| formula | case | functional | remark | result |
|---|---|---|---|---|
| reaction Ru(tmm)(CO)* → Ru(CO)* + tmm* on Al-terminated RuAl(100) | tmm: trimethylenemethane | rev-vdW-DF2 | this method puts whole depositions too far uphill | reaction energy for separately adsorbed reactants and products 0.08 eV |
| the gas-phase dissociation InEt2Cl⁺ → InEt2⁺ + Cl | - | ωB97M-V//ωB97X-D3(BJ) | not checked against measurements | fragmentation energy at 0 K 1.74 eV |
| hydrogen-occupied oxygen vacancy (one H) in a-In-Ga-Zn-O, metal atomic ratio In:Ga:Zn = 1:3:6 | charge 0, with H bonded to Zn at 1.82 Å, Ga at 1.85 Å, In at 2.05 Å, and 2.44 Å from the nearest O | r2SCAN | a learned potential made the glass | Bader net charge on hydrogen -0.49 e |
| substitutional Cu at a top-layer Si site of the Si-terminated PtSi(011) surface | axes b < a < c | r2SCAN+rVV10 on rescaled rev-vdW-DF2 geometries | the same calculation in rev-vdW-DF2 missed its lab check on pure metals | energy to replace one silicon atom with copper using the elemental solids as reservoirs 0.59 eV; segregation energy ΔE_seg referenced to a like site 5.1 Å beneath the surface (negative values favour this site) 0.11 eV |
| the reaction RhCl* → Rh* + Cl* on Rh(211) precovered with 7.5 O per nm² | 1.07 nm² cell | rev-vdW-DF2 | this method missed its lab check on clean surfaces' barriers; the barrier may be far too high, as the path may not begin at the reactant's lowest pose; the surface itself rearranges; the layer rearranges into a higher form than its reference, and a lower one may exist | reverse activation energy relative to the separately adsorbed products 0.51 eV; difference in gas-referenced transition-state energy between the covered and clean surfaces (covered − clean) 1.19 eV |
| hcp-Os symmetric tilt GB, GB plane (30-34), tilt axis [1-210] | - | PBEsol | not checked against measurements | work of separation 5.75 J/m^2 |
| Si(100)-(2×1), with one OH and one H on each dimer, and every OH on the same side of the row | C atom (in C5H2F6O2; bonded to 2 C and O) of reacted hexafluoroacetylacetone (enol) (inserted into a surface Si-Si bond), coverage 0.85 per nm² | r2SCAN+rVV10 | other products may be lower | shortest C–C bond 1.33 Å; upper end of the C–C bond-length range 1.51 Å; internuclear distance of the carbon-oxygen bond 1.35 Å; vertical distance above the highest heavy atom of the adsorbate-free surface 1.6 Å |
| a-InGaZnO (In:Ga:Zn = 2:1:2) | Zn atom (neighbours O at 1.86, 1.90 and 1.97 Å; nearest metal Ga at 2.83 Å; 2.01 Å from the defect) at an O vacancy (charge +1; the missing O was bonded to 1 In, 1 Ga and 1 Zn; nearest metals Ga at 1.7 Å, Zn at 2.0 Å, In at 2.1 Å, In at 3.3 Å and Zn at 3.4 Å) | r2SCAN | not checked against measurements; a learned potential made the glass; the structure isn't a minimum in HSE06; the isotropic part lacks core polarization; this form is never the stable one in HSE06 | ⁶⁷Zn isotropic hf coupling 13.3 MHz; ⁶⁷Zn hyperfine coupling A_xx (smallest-magnitude principal value) 3.1 MHz; principal value of A(⁶⁷Zn) with the second-largest magnitude 10.1 MHz; ⁶⁷Zn HFC tensor principal value of greatest magnitude 26.6 MHz |
| hydrogen interstitial near the heterointerface of an amorphous HfO2 film on amorphous InGaZnO4 | 5.4 Å into the amorphous InGaZnO4 from interface 2, bonded to 1 O at charge +1, bonded to 1 O at charge -1 | HSE06 | one site in one model; one charge is only metastable; the glass itself may hold the carrier; the H stays a proton, with its electrons on the stack's own atoms; its depth differs with its charge; this method missed its lab check; includes rebonding | configuration coordinate displacement ΔQ for the +1/-1 transition 15.8 amu^½ Å |
| SiO2 on (11-20) 4H-SiC | C dangling bond (backed by three Si) (charge -1; 0.8 Å into the 4H-SiC from the interface; nearest its centre are C at 0.0 Å, Si at 1.8 Å and Si at 1.8 Å) in a stack | PBEsol on HSE06 geometries | atoms' shifts narrowly missed their lab check; one small model of the interface | initial-state C 1s BE with the defect minus that without it, for one atom 0.0 Å from the defect center -1.74 eV; defect-induced Si 2p core-level binding energy shift (initial-state approximation, mean of 2 atoms at 1.8 Å from the defect centre, lower-valued of 2 groups there) -0.88 eV; defect-induced Si 2p core-level binding energy shift (initial-state approximation, single atom at 1.8 Å from the defect centre, higher-valued of 2 groups there) -0.83 eV; defect-induced ΔE_B(C 1s) (initial state, averaged over 3 atoms 3.0 Å from the defect center) -0.60 eV; initial-state contribution to the defect-induced O 1s binding-energy shift ΔE_B of an individual atom 3.0 Å from the defect center (algebraically lower of 2 distinct shifts at that distance) -0.71 eV; defect-induced initial-state O 1s binding-energy shift averaged over 2 atoms 3.0 Å from the defect center (higher-valued of 2 site types at that distance) -0.62 eV |
| Si0.5Ge0.5(100) with Si–OH and Ge–H on every dimer, alternating between the two sides of the row | etch step (*Ge)2(*GeH)Si(OH) + HCl(g) → (*Ge)2(*GeH)SiCl + H2O(g) (HCl replacing OH), at the Si that starts bonded to O at 1.66, Ge at 2.39, Ge at 2.39 and Ge at 2.46 Å, whose 1.66 Å bond breaks, 1.22 nm² cell | transition-state theory on HSE06-D3(BJ)//r2SCAN+rVV10 with a CCSD(T) cluster correction | r2SCAN+rVV10 missed its lab check on barriers; one random arrangement of the alloy | log10 of the forward rate per vacant site (s⁻¹) from the gas at a reactant partial pressure of 1 Torr and 25 °C -8.7; log10 of the forward rate per vacant site (s⁻¹) from the gas at a reactant partial pressure of 1 Torr and 250 °C -4.0; log10 of the forward rate per vacant site (s⁻¹) from the gas at a reactant partial pressure of 1 Torr and 600 °C -1.4; log base 10 of the per-second reaction rate constant of the adsorbed species at 25 °C -4.6; log base 10 of the per-second reaction rate constant of the adsorbed species at 250 °C 2.6; log base 10 of the per-second reaction rate constant of the adsorbed species at 600 °C 6.5 |
| the gas-phase reaction In(CF3)Cl2 → In(CF3)Cl + Cl | - | a collision-limit estimate on ωB97M(2)//PBE0-D3(BJ) | not checked against measurements | log10 of an upper bound on the high-pressure rate constant in s⁻¹ at 200 °C -24.0; log10 of an upper bound on the high-pressure rate constant in s⁻¹ at 300 °C -16.9; log10 of an upper bound on the high-pressure rate constant in s⁻¹ at 400 °C -11.9 |